Calculated properties

BaGa2GeSe6 [P1], gap: HSE06, wavelength: 589, thickness: 500 | r2SCAN meta-GGA | calculated Kane energy E_P of the lowest direct interband transition 2.96 eV
Ag2SiS3 [Cmc21], gap: HSE06, wavelength: 589, thickness: 500 | r2SCAN meta-GGA | calculated Kane energy E_P of the lowest direct interband transition 4.32 eV
AsInSe [No. 62], gap: HSE06, wavelength: 589, thickness: 500 | r2SCAN meta-GGA | calculated Kane energy E_P of the lowest direct interband transition 0.02 eV